orthorhombic intermetallic CoPt3Cu2 (Pmm2)
functional: EAM (force field)
volume per atom: 13.1 Å³/atom

tetragonal intermetallic Lu5ScRu4Al2 (I4/mmm)
functional: r²SCAN
volume per atom: 19.2 Å³/atom

GeSi7C2 (P1)
functional: PET-MAD-S 1.6 (machine-learned potential)
volume per atom: 16.0 Å³/atom

tetragonal intermetallic Mn2CoAl (P4mm)
functional: SevenNet-l3i5 (machine-learned potential)
volume per atom: 11.5 Å³/atom

orthorhombic gallium aluminum phosphide (Ga2AlP3) (C222)
functional: r²SCAN
volume per atom: 20.3 Å³/atom

ZrZn2Sb (I-4m2)
functional: PET-MAD-S 1.6 (machine-learned potential)
volume per atom: 18.6 Å³/atom

monoclinic titanium telluride (Ti2Te3) (C2/m)
functional: PET-MAD-S 1.6 (machine-learned potential)
volume per atom: 25.1 Å³/atom

CrSiTe3 (R-3)
functional: rev-vdW-DF2
volume per atom: 27.4 Å³/atom